Compound, Space group, System, Method, Calculated lowest direct bandgap [eV]
Si2GeSn, Pmm2, +1.5% biaxial strain in the (001) plane, r²SCAN, 0.516